Crystal, Symmetry, System, measured, Theory, Remark, Result
monoclinic In4SSeTe4, "Pm, no. 6", lattice fixed to that of Sb4SSeTe4, -, rev-vdW-DF2, -, density of states within about 0.2 eV of the Fermi energy 0.172 states/eV per atom
orthorhombic CoMo2B2, "Immm, no. 71", -, -, HSE06 hybrid DFT, -, density of states within about 0.2 eV of the Fermi energy 0.407 states/eV per atom
orthorhombic ZnRu2Ce2, "Immm, no. 71", -, -, HSE06 hybrid DFT, -, density of states within about 0.2 eV of the Fermi energy 0.713 states/eV per atom
rhombohedral titanium monofluoride, "R-3m, no. 166", biaxially strained by +1% in the (0001) plane, -, DFT-LDA, "doubtful: the average over energy may be far from the value at the Fermi level itself, and can even change the other way", density of states within about 0.2 eV of the Fermi energy 0.360 states/eV per atom; average band velocity magnitude at EF 1.418 10⁵ m/s
tetragonal PdZrMg2, "P4/mmm, no. 123", -, -, mBEEF, -, density of states within about 0.2 eV of the Fermi energy 0.901 states/eV per atom
trigonal RuTi2NbN4, "P3m1, no. 156", lattice fixed to that of NbMo2RuN4, -, AM05, -, density of states within about 0.2 eV of the Fermi energy 0.711 states/eV per atom
TiPtNiZn, I-4m2, -, -, DFT (PBEsol), "doubtful: the average over energy may be far from the value at the Fermi level itself, and can even change the other way", density of states within about 0.2 eV of the Fermi energy 0.645 states/eV per atom
hexagonal OsTiP, "P-62m, no. 189", -, -, BLYP, -, density of states within about 0.2 eV of the Fermi energy 0.731 states/eV per atom
hexagonal InPtSc, "P-62m, no. 189", -, -, HSE06 hybrid DFT, -, density of states within about 0.2 eV of the Fermi energy 0.530 states/eV per atom
tetragonal Al3Cu2Nb, "P4/mmm, no. 123", -, -, TM, -, density of states within about 0.2 eV of the Fermi energy 0.373 states/eV per atom
tetragonal dihafnium silicide, "I4/mcm, no. 140", under uniaxial strain of -1% in the [110] direction, -, AM05, -, density of states within about 0.2 eV of the Fermi energy 0.417 states/eV per atom; strain energy per atom 1.391 meV per atom; applied uniaxial stress (σ > 0 for tension) -2.469 GPa
orthorhombic niobium metal, "Fddd, no. 70", -, -, DFT-LDA, -, density of states within about 0.2 eV of the Fermi energy 1.127 states/eV per atom; average band velocity magnitude at EF 5.620 10⁵ m/s
orthorhombic Pd2Mn, "Immm, no. 71", -, "Pd2Mn (orthorhombic, Pnma): ordered moment = 4 μB (powder, for Mn, sample with 32 at% Mn, neutron diffraction)", DFT (PBEsol), not the ground state, density of states within about 0.2 eV of the Fermi energy 0.817 states/eV per atom; average band velocity magnitude at EF 3.844 10⁵ m/s; spin polarization near the Fermi level 7.72 %; Hill-averaged shear modulus GH 46.07 GPa; Hill-averaged Young's modulus 125.8 GPa; maximum local spin moment 3.857 μB
NbNiPt2, Pmmn, -, -, HSE06 hybrid DFT, -, density of states within about 0.2 eV of the Fermi energy 0.350 states/eV per atom
tetragonal CrHf4, "I4/m, no. 87", lattice fixed to that of Hf4W, -, DFT (PBEsol), -, density of states within about 0.2 eV of the Fermi energy 1.286 states/eV per atom
tetragonal GaAl2SrSi, "I4mm, no. 107", -, -, rev-vdW-DF2, -, density of states within about 0.2 eV of the Fermi energy 0.436 states/eV per atom